methylated a-SiO2 slab modeling SiOCH, bearing 2.8 Si-CH3 groups and 1.4 OH groups per nm², reaction O-H* + SiCl4 → O-SiCl3* + HCl, 1.45 nm² supercell by ωB97M-V//r2SCAN+rVV10 with a CCSD(T) cluster correction (remark: r2SCAN+rVV10 missed its lab check on barriers; one patch of a glass that a learned potential made; the slab may have a lower form) -> apparent activation energy relative to the separated reactants 0.65 eV
vitreous ZrO2, reaction Zr-O + H2O → Zr-OH + H-O of one molecule with one Zr-O bond, mean value for 3 representative bonds by r2SCAN on r2SCAN+rVV10 geometries (remark: barely checked against measurements; a learned potential made the glass; probably about 0.2 eV too low, to judge by coupled cluster on molecules; the search is unsure in glasses with a metal; at some sites the attacked bond doesn't fully break) -> energy of the activated complex relative to the free gas and the bare glass 1.84 eV
vitreous HfO2, reaction Hf-O + H2 → Hf-H + H-O of one molecule with one Hf-O bond, mean value for 3 representative bonds by PBE0-D3(BJ) on r2SCAN+rVV10 geometries (remark: barely checked against measurements; a learned potential made the glass; probably about 0.2 eV too low, to judge by coupled cluster on molecules; the search is unsure in glasses with a metal; at some sites the attacked bond doesn't fully break; at some sites a higher saddle may lie on the way) -> energy of the activated complex relative to the free gas and the bare glass 2.11 eV
clean Ru(0001), reaction HfCp(NMe2)3 → Hf(C5H5)(NMe2)2* + NMe2* (HfCp(NMe2)3 = (cyclopentadienyl)tris(dimethylamido)hafnium) at a full inhibitor layer of trimethylamine (bound by NMe3 → C3H8N* + ½ H2; 3.2 per nm²), less one molecule per cell,, 1.57 nm² supercell by optB88-vdW//r2SCAN+rVV10 (remark: not checked against measurements; an unconfirmed saddle; the inhibitors move aside, over an unknown barrier) -> apparent activation energy relative to the separated reactants 1.03 eV, activation energy Ea referenced to the adsorbed state 2.22 eV, inhibitor-induced shift in transition-state energy (inhibited minus uninhibited surface, each at its best site) 2.73 eV
bare Mo(110), reaction MoO2Cl2 → MoO2Cl* + Cl* at a full inhibitor layer of methoxytrimethylsilane (bound by SiMe3(OMe) → SiC4H11O* + ½ H2; 2.6 per nm²), 1.54 nm² cell by r2SCAN+rVV10 (remark: not checked against measurements; an unconfirmed saddle) -> apparent activation energy relative to the separated reactants -4.53 eV, activation energy Ea referenced to the adsorbed state 0.07 eV
clean TiN(100), reaction [C5H7O2]* + Mo(C6H6)2 → [C5H7O2]Mo(C6H6)* + C6H6 at a full inhibitor layer of acetylacetone (enol) (bound by Hacac → C5H7O2* + ½ H2; 3.4 per nm²), 1.78 nm² supercell by optB88-vdW//r2SCAN+rVV10 (remark: not checked against measurements; a higher saddle may lie on the way; a spectator ligand has slipped on or left its metal; a structure isn't fully relaxed; an unconfirmed saddle) -> apparent activation energy relative to the separated reactants 3.25 eV
a-SiOC (9 at.% C, H-free, Si42C10O64 supercell), reaction Si-O + H2O → Si-OH + H-O of one molecule with one Si-O bond, one bond chosen as representative, 1.63 Å long, coordination 3 O + 1 C at the attacked Si and 2 Si at the leaving O, angle at that O 139° by rev-vdW-DF2 on r2SCAN+rVV10 geometries (remark: barely checked against measurements; the glass is a bond-switching model; other bonds change too; probably about 0.2 eV too low, to judge by coupled cluster on molecules; the highest of 3 saddles) -> energy of the activated complex relative to the free gas and the bare glass 1.88 eV
porous organosilicate glass (SiCOH) with two methyl groups to three Si (modelled as Si27C18O45H54), reaction Si-O + HF → Si-F + H-O of one molecule with one Si-O bond, at one 1.62 Å bond picked as typical, with the attacked Si bonded to 3 O and 1 C, and the leaving O to 2 Si at an angle of 141° to the bond by r2SCAN+rVV10 (remark: barely checked against measurements; the glass is a bond-switching model; probably about 0.2 eV too low, to judge by coupled cluster on molecules) -> energy of the activated complex relative to the free gas and the bare glass 0.89 eV, transition-state energy above the molecule's lowest state beside the bond 1.31 eV
vitreous Si3N4, reaction Si-N + NH3 → Si-NH2 + H-N of one molecule with one Si-N bond, attack at the Si of one SiN4 unit, 1.74 Å bond taken as typical, leaving N shared by 3 Si at 118° and 124° to this bond by r2SCAN on r2SCAN+rVV10 geometries (remark: barely checked against measurements; a learned potential made the glass; other bonds change too; probably about 0.2 eV too low, to judge by coupled cluster on molecules; the highest of 2 saddles; the attacked bond doesn't fully break; a higher saddle may lie on the way) -> energy of the activated complex relative to the free gas and the bare glass 3.36 eV
clean Co(0001), reaction [C2H5O]* + MoO2Cl2 → Cl* + [C2H5O]MoO2Cl* at a full inhibitor layer of ethanol (bound by EtOH → C2H5O* + ½ H2; 5.4 per nm²), less one molecule per cell,, 1.47 nm² supercell by r2SCAN+rVV10 (remark: not checked against measurements; a lower path may exist; the reference layer relaxed to a lower form; the top may be a constrained point on the way into the layer) -> apparent activation energy relative to the separated reactants -0.64 eV
clean Cu(111), reaction Hf(NMe2)4 → Hf(NMe2)3* + NMe2* (Hf(NMe2)4 = tetrakis(dimethylamido)hafnium) at a full inhibitor layer of butylphosphonic acid (bound by BuPO3H2 → PC4H10O3* + ½ H2; 5.4 per nm²), 1.48 nm² supercell by optB88-vdW//r2SCAN+rVV10 (remark: not checked against measurements; a surface atom is drawn up, over an unknown barrier; from a constrained structure, not a true saddle; its electronic state is in doubt) -> apparent activation energy relative to the separated reactants 2.94 eV, activation energy Ea referenced to the adsorbed state 3.69 eV
bare W(110), reaction [C5H4N]* + Hf(OtBu)4 → OtBu* + [C5H4N]Hf(OtBu)3* (Hf(OtBu)4 = tetrakis(tert-butoxo)hafnium) at a full inhibitor layer of pyridine (bound by pyridine → C5H4N* + ½ H2; 4.7 per nm²), 1.48 nm² cell by r2SCAN+rVV10 (remark: not checked against measurements; from a constrained structure, not a true saddle) -> apparent activation energy relative to the separated reactants 7.33 eV, activation energy Ea referenced to the adsorbed state 8.27 eV
B/P co-doped amorphous silica (3 B and 2 P per 14 Si, Si28B6P4O75 supercell), reaction B-O + H2 → B-H + H-O of one molecule with one B-O bond, one scissile bond (1.35 Å, chosen for a low TS), attacked B center bound to 3 O, leaving-group O to 1 B and 1 Si at 134° to the scissile bond by r2SCAN on r2SCAN+rVV10 geometries (remark: barely checked against measurements; the glass is a bond-switching model; probably about 0.2 eV too low, to judge by coupled cluster on molecules; the highest of 2 saddles; the attacked bond doesn't fully break) -> energy of the activated complex relative to the free gas and the bare glass 0.95 eV, transition-state energy above the molecule's lowest state beside the bond 0.71 eV
amorphous TiO2 surface with an OH density of 4.1 nm⁻², reaction O-H* + Ru(tmm)(CO)3 → O-Ru(CO)3(tmm·H)* (Ru(tmm)(CO)3 = tricarbonyl(trimethylenemethane)ruthenium) at a full inhibitor layer of aniline (bound by aniline + OH* → C6H6N* + H2O; 2.7 per nm²), 1.46 nm² supercell by rev-vdW-DF2//r2SCAN+rVV10 (remark: not checked against measurements; an unconfirmed saddle; one patch of a glass that a learned potential made) -> apparent activation energy relative to the separated reactants 0.89 eV, activation energy Ea referenced to the adsorbed state 1.68 eV, inhibitor-induced shift in transition-state energy (inhibited minus uninhibited surface, each at its best site) 0.53 eV
a-WO3 surface (4.1 OH nm⁻²) representing the native oxide of tungsten, reaction Hf(NMe2)4 → HfC8H24N4(H2)* (in which the surface's O-H bond parts, with what it took from the surface in brackets; Hf(NMe2)4 = tetrakis(dimethylamido)hafnium) at a full inhibitor layer of (dimethylamino)trimethylsilane (bound by SiMe3(NMe2) + H* → SiC3H9* + C2H7N; 2.7 per nm²), 1.46 nm² supercell by optB88-vdW//r2SCAN+rVV10 (remark: not checked against measurements; a higher saddle may lie on the way; from a constrained structure, not a true saddle; one patch of a glass that a learned potential made) -> apparent activation energy relative to the separated reactants 2.10 eV, activation energy Ea referenced to the adsorbed state 3.02 eV
amorphous Al2O3 surface with an OH density of 7.2 nm⁻², reaction O-H* + Mo(NtBu)2(NMe2)2 → O-Mo(NtBu)2(NMe2)* + HNMe2 (Mo(NtBu)2(NMe2)2 = bis(tert-butylimido)bis(dimethylamido)molybdenum) at a full inhibitor layer of aniline (bound by aniline + OH* → C6H6N* + H2O; 4.5 per nm²), less one molecule per cell,, 1.11 nm² supercell by optB88-vdW//r2SCAN+rVV10 (remark: not checked against measurements; from a constrained structure, not a true saddle; one patch of a glass that a learned potential made; the slab has a lower form) -> apparent activation energy relative to the separated reactants 5.04 eV, inhibitor-induced shift in transition-state energy (inhibited minus uninhibited surface, each at its best site) 6.32 eV